Calculated properties

We ran r²SCAN on Ge4RuP4 in P1 and found that its energy of formation is -0.26 eV per atom.
When Ca3FeCu2O6 in C2/m is calculated with PET-OMat-S (machine-learned potential), the volume is 12.2 Å³ per atom.